{"compound": "LiAcOTe", "space_group": "P4/nmm", "method": "DFT-r2SCAN", "n(Ac 6d) per atom summed over filled states": 1.3, "barycentre of the filled part of the Ac 6d band referenced to the valence band edge Ev [eV]": -2.75, "n(Ac 5f) per atom summed over filled states": 0.4, "barycentre of the filled part of the Ac 5f band referenced to the valence band edge Ev [eV]": -2.22, "n(O 2p) per atom summed over filled states": 4.6, "barycentre of the filled part of the O 2p band referenced to the valence band edge Ev [eV]": -2.61}
{"compound": "yttrium metaborate", "space_group": "Pca21", "method": "DFT-r2SCAN", "n(Y 4d) per atom summed over filled states": 1.1, "barycentre of the filled part of the Y 4d band referenced to the valence band edge Ev [eV]": -2.68, "n(B 2p) per atom summed over filled states": 1.1, "barycentre of the filled part of the B 2p band referenced to the valence band edge Ev [eV]": -5.67, "n(O 2p) per atom summed over filled states": 4.9, "barycentre of the filled part of the O 2p band referenced to the valence band edge Ev [eV]": -3.16}
{"compound": "C14H19BrO4", "space_group": "P21", "method": "r²SCAN+rVV10", "n(C 2p) per atom summed over filled states": 2.7, "barycentre of the filled part of the C 2p band referenced to the valence band edge Ev [eV]": -4.87, "n(H 1s) per atom summed over filled states": 0.7, "barycentre of the filled part of the H 1s band referenced to the valence band edge Ev [eV]": -4.88, "n(O 2p) per atom summed over filled states": 4.5, "barycentre of the filled part of the O 2p band referenced to the valence band edge Ev [eV]": -3.61}
{"compound": "BaAg2SeS", "space_group": "I4cm", "method": "r²SCAN+rVV10", "n(S 3p) per atom summed over filled states": 5.1, "barycentre of the filled part of the S 3p band referenced to the valence band edge Ev [eV]": -2.58}
{"compound": "Rb2TbErTe4", "space_group": "P2/m", "method": "r²SCAN+rVV10", "n(Te 5p) per atom summed over filled states": 4.8, "barycentre of the filled part of the Te 5p band referenced to the valence band edge Ev [eV]": -1.72}
{"compound": "NiAs-type chromium(II) telluride", "method": "DFT-r2SCAN", "n(Cr 3d) per atom summed over filled states": 4.9, "EF-referenced center of mass of the occupied Cr 3d partial DOS [eV]": -2.22, "n(Te 5s) per atom summed over filled states": 1.8, "EF-referenced center of mass of the occupied Te 5s partial DOS [eV]": -12.09, "n(Te 5p) per atom summed over filled states": 4.6, "EF-referenced center of mass of the occupied Te 5p partial DOS [eV]": -3.82}
{"compound": "K3PdIn3O8", "space_group": "R-3m", "method": "DFT-r2SCAN", "n(K 3p) per atom summed over filled states": 5.9, "barycentre of the filled part of the K 3p band referenced to the valence band edge Ev [eV]": -12.33, "n(Pd 4d) per atom summed over filled states": 7.9, "barycentre of the filled part of the Pd 4d band referenced to the valence band edge Ev [eV]": -3.24, "n(In 5s) per atom summed over filled states": 0.6, "barycentre of the filled part of the In 5s band referenced to the valence band edge Ev [eV]": -4.45}
{"compound": "Cu10Hg3Zn2Sn5S20", "space_group": "C2", "method": "DFT-r2SCAN", "n(Sn 5s) per atom summed over filled states": 1.2, "barycentre of the filled part of the Sn 5s band referenced to the valence band edge Ev [eV]": -9.15, "n(Sn 5p) per atom summed over filled states": 2.0, "n(S 3p) per atom summed over filled states": 4.8, "barycentre of the filled part of the S 3p band referenced to the valence band edge Ev [eV]": -4.10}
{"compound": "Ba2Cu2CmNbO8", "space_group": "P4/mmm", "method": "r²SCAN+U", "n(Ba 5p) per atom summed over filled states": 5.9, "barycentre of the filled part of the Ba 5p band referenced to the valence band edge Ev [eV]": -11.74, "n(Cu 3d) per atom summed over filled states": 9.2, "barycentre of the filled part of the Cu 3d band referenced to the valence band edge Ev [eV]": -4.19, "number of electrons in occupied 6d states per curium atom": 1.2, "centre of the filled Cm 6d band with respect to the valence band maximum [eV]": -3.67}
{"compound": "Cs4Rb3TlI8", "space_group": "R-3m", "method": "r²SCAN+rVV10", "n(Cs 5p) per atom summed over filled states": 6.0, "barycentre of the filled part of the Cs 5p band referenced to the valence band edge Ev [eV]": -7.25, "n(Rb 4p) per atom summed over filled states": 6.0, "barycentre of the filled part of the Rb 4p band referenced to the valence band edge Ev [eV]": -9.69, "n(Tl 6s) per atom summed over filled states": 2.0, "barycentre of the filled part of the Tl 6s band referenced to the valence band edge Ev [eV]": -3.62}
{"compound": "LaAcN2", "space_group": "R-3m", "method": "DFT-r2SCAN", "n(La 5d) per atom summed over filled states": 1.5, "barycentre of the filled part of the La 5d band referenced to the valence band edge Ev [eV]": -1.72, "n(La 4f) per atom summed over filled states": 0.2, "barycentre of the filled part of the La 4f band referenced to the valence band edge Ev [eV]": -1.26, "n(Ac 6d) per atom summed over filled states": 1.4, "barycentre of the filled part of the Ac 6d band referenced to the valence band edge Ev [eV]": -1.78}
{"compound": "C8H10MnN12", "space_group": "P-1", "method": "r²SCAN+rVV10", "n(H 1s) per atom summed over filled states": 0.5, "barycentre of the filled part of the H 1s band referenced to the valence band edge Ev [eV]": -7.63}
{"compound": "Y3Mg3Ir2Pd", "space_group": "P-62m", "method": "DFT-r2SCAN", "n(Y 4d) per atom summed over filled states": 2.2, "EF-referenced center of mass of the occupied Y 4d partial DOS [eV]": -2.47, "n(Ir 5d) per atom summed over filled states": 8.4, "EF-referenced center of mass of the occupied Ir 5d partial DOS [eV]": -2.44, "n(Pd 4d) per atom summed over filled states": 9.6, "EF-referenced center of mass of the occupied Pd 4d partial DOS [eV]": -3.56}
{"compound": "(NO)(BrOF4)", "space_group": "Pnma", "method": "r²SCAN+rVV10", "n(F 2p) per atom summed over filled states": 5.5, "barycentre of the filled part of the F 2p band referenced to the valence band edge Ev [eV]": -1.85}
{"compound": "LaNiCuZn2", "space_group": "Imm2", "method": "DFT-r2SCAN", "n(La 5d) per atom summed over filled states": 2.6, "EF-referenced center of mass of the occupied La 5d partial DOS [eV]": -2.38, "n(La 4f) per atom summed over filled states": 0.2, "EF-referenced center of mass of the occupied La 4f partial DOS [eV]": -1.60, "n(Ni 3d) per atom summed over filled states": 9.0, "EF-referenced center of mass of the occupied Ni 3d partial DOS [eV]": -1.71}
{"compound": "RbKIn2Cl8", "space_group": "I-4", "method": "r²SCAN+rVV10", "n(In 5p) per atom summed over filled states": 1.3, "n(Cl 3p) per atom summed over filled states": 5.5, "barycentre of the filled part of the Cl 3p band referenced to the valence band edge Ev [eV]": -1.02}
{"compound": "Rb2MgNp2S6", "space_group": "C2/m", "method": "r²SCAN+rVV10", "n(Rb 4p) per atom summed over filled states": 6.0, "barycentre of the filled part of the Rb 4p band referenced to the valence band edge Ev [eV]": -10.53, "n(Np 6d) per atom summed over filled states": 2.3, "n(Np 5f) per atom summed over filled states": 3.9, "barycentre of the filled part of the Np 5f band referenced to the valence band edge Ev [eV]": -0.66, "n(S 3p) per atom summed over filled states": 4.8}
{"compound": "K2SrCdSb2", "space_group": "Pmc21", "method": "r²SCAN+rVV10", "n(K 3p) per atom summed over filled states": 6.0, "barycentre of the filled part of the K 3p band referenced to the valence band edge Ev [eV]": -14.99, "n(Cd 4d) per atom summed over filled states": 10, "barycentre of the filled part of the Cd 4d band referenced to the valence band edge Ev [eV]": -8.75, "n(Sb 5s) per atom summed over filled states": 1.8, "barycentre of the filled part of the Sb 5s band referenced to the valence band edge Ev [eV]": -8.42}
{"compound": "Fr5HF4", "space_group": "I4/m", "method": "r²SCAN+rVV10", "n(H 1s) per atom summed over filled states": 1.6, "barycentre of the filled part of the H 1s band referenced to the valence band edge Ev [eV]": -0.40, "n(F 2p) per atom summed over filled states": 5.8, "barycentre of the filled part of the F 2p band referenced to the valence band edge Ev [eV]": -3.18}
{"compound": "Sr3Pt2Ga4", "space_group": "C2/m", "method": "DFT-r2SCAN", "n(Pt 5d) per atom summed over filled states": 9.2, "EF-referenced center of mass of the occupied Pt 5d partial DOS [eV]": -3.11, "n(Ga 4s) per atom summed over filled states": 1.3, "EF-referenced center of mass of the occupied Ga 4s partial DOS [eV]": -6.34, "n(Ga 4p) per atom summed over filled states": 2.5, "EF-referenced center of mass of the occupied Ga 4p partial DOS [eV]": -2.28}
{"compound": "InNb3(PO4)6", "space_group": "R3", "method": "DFT-r2SCAN", "n(P 3p) per atom summed over filled states": 1.0, "barycentre of the filled part of the P 3p band referenced to the valence band edge Ev [eV]": -5.03, "n(O 2p) per atom summed over filled states": 5.0, "barycentre of the filled part of the O 2p band referenced to the valence band edge Ev [eV]": -2.78}
{"compound": "TlTaOI4", "space_group": "C2", "method": "r²SCAN+rVV10", "n(Tl 6s) per atom summed over filled states": 1.9, "barycentre of the filled part of the Tl 6s band referenced to the valence band edge Ev [eV]": -4.28, "n(Tl 6p) per atom summed over filled states": 0.8, "barycentre of the filled part of the Tl 6p band referenced to the valence band edge Ev [eV]": -2.49, "n(Ta 5d) per atom summed over filled states": 2.9, "barycentre of the filled part of the Ta 5d band referenced to the valence band edge Ev [eV]": -3.55}
{"compound": "Ba2Pt3AuGe4", "space_group": "P-4m2", "method": "DFT-r2SCAN", "n(Ba 5p) per atom summed over filled states": 6.0, "EF-referenced center of mass of the occupied Ba 5p partial DOS [eV]": -13.15, "n(Pt 5d) per atom summed over filled states": 9.1, "EF-referenced center of mass of the occupied Pt 5d partial DOS [eV]": -3.42, "n(Au 5d) per atom summed over filled states": 9.6, "EF-referenced center of mass of the occupied Au 5d partial DOS [eV]": -5.06}
{"compound": "TeSe2", "space_group": "P21", "method": "r²SCAN+rVV10", "n(Te 5s) per atom summed over filled states": 1.9, "barycentre of the filled part of the Te 5s band referenced to the valence band edge Ev [eV]": -11.01, "n(Te 5p) per atom summed over filled states": 3.8, "barycentre of the filled part of the Te 5p band referenced to the valence band edge Ev [eV]": -3.00, "n(Se 4p) per atom summed over filled states": 4.2, "barycentre of the filled part of the Se 4p band referenced to the valence band edge Ev [eV]": -3.35}
{"compound": "La2NiN3", "space_group": "Immm", "method": "DFT-r2SCAN", "n(La 5d) per atom summed over filled states": 1.4, "EF-referenced center of mass of the occupied La 5d partial DOS [eV]": -2.28, "n(La 4f) per atom summed over filled states": 0.2, "EF-referenced center of mass of the occupied La 4f partial DOS [eV]": -1.55, "n(Ni 3d) per atom summed over filled states": 8.4, "EF-referenced center of mass of the occupied Ni 3d partial DOS [eV]": -2.52}
{"compound": "RbEuTe2O8", "space_group": "C2/c", "method": "DFT-r2SCAN", "n(Rb 4p) per atom summed over filled states": 6.0, "barycentre of the filled part of the Rb 4p band referenced to the valence band edge Ev [eV]": -8.25, "n(Eu 5d) per atom summed over filled states": 1.2, "barycentre of the filled part of the Eu 5d band referenced to the valence band edge Ev [eV]": -3.05, "n(Eu 4f) per atom summed over filled states": 6.2, "barycentre of the filled part of the Eu 4f band referenced to the valence band edge Ev [eV]": -0.91}
{"compound": "LaRhSn", "space_group": "Pnma", "method": "DFT-r2SCAN", "n(Sn 5s) per atom summed over filled states": 1.3, "EF-referenced center of mass of the occupied Sn 5s partial DOS [eV]": -7.86, "n(Sn 5p) per atom summed over filled states": 2.6, "EF-referenced center of mass of the occupied Sn 5p partial DOS [eV]": -2.86}
{"compound": "FeNi6Ag", "space_group": "P4/mmm", "method": "DFT-r2SCAN", "n(Fe 3d) per atom summed over filled states": 6.6, "EF-referenced center of mass of the occupied Fe 3d partial DOS [eV]": -3.54, "n(Ni 3d) per atom summed over filled states": 8.8, "EF-referenced center of mass of the occupied Ni 3d partial DOS [eV]": -2.07, "n(Ag 4d) per atom summed over filled states": 9.8, "EF-referenced center of mass of the occupied Ag 4d partial DOS [eV]": -5.46}
{"compound": "SrLaIn2", "space_group": "P21/m", "method": "DFT-r2SCAN", "n(La 5d) per atom summed over filled states": 2.0, "EF-referenced center of mass of the occupied La 5d partial DOS [eV]": -1.42, "n(La 4f) per atom summed over filled states": 0.1, "EF-referenced center of mass of the occupied La 4f partial DOS [eV]": -0.82, "n(In 5s) per atom summed over filled states": 1.3, "EF-referenced center of mass of the occupied In 5s partial DOS [eV]": -5.19}
{"compound": "NiIn2SnTe", "space_group": "P4/mmm", "method": "r²SCAN+rVV10", "n(Ni 3d) per atom summed over filled states": 8.9, "EF-referenced center of mass of the occupied Ni 3d partial DOS [eV]": -2.24, "n(In 5s) per atom summed over filled states": 1.4, "EF-referenced center of mass of the occupied In 5s partial DOS [eV]": -4.47, "n(In 5p) per atom summed over filled states": 1.7, "n(Sn 5s) per atom summed over filled states": 1.6}
{"compound": "Y3ZnN", "space_group": "Pnma", "method": "DFT-r2SCAN", "n(Y 4d) per atom summed over filled states": 2.0, "EF-referenced center of mass of the occupied Y 4d partial DOS [eV]": -1.95, "n(Zn 3d) per atom summed over filled states": 9.9, "EF-referenced center of mass of the occupied Zn 3d partial DOS [eV]": -7.01, "n(N 2p) per atom summed over filled states": 4.2, "EF-referenced center of mass of the occupied N 2p partial DOS [eV]": -3.75}
{"compound": "C6H16Br4Cu2N2", "space_group": "P21/c", "method": "r²SCAN+rVV10", "n(N 2p) per atom summed over filled states": 2.9, "barycentre of the filled part of the N 2p band referenced to the valence band edge Ev [eV]": -9.04, "n(H 1s) per atom summed over filled states": 0.6, "barycentre of the filled part of the H 1s band referenced to the valence band edge Ev [eV]": -6.77, "n(Cu 3d) per atom summed over filled states": 9.9, "barycentre of the filled part of the Cu 3d band referenced to the valence band edge Ev [eV]": -0.83}